- monoclinic C4H5N9Zn in P21/c, no. 14: r2SCAN+rVV10 mean Bader charge (Zn) 1.29 e, mean Bader charge (C) 0.72 e, mean Bader charge (N) -0.55 e, mean Bader charge (H) 0.15 e